Simulation summary

Sr3MgBr8 [C222] by r2SCAN+rVV10 -> me* 0.43 m₀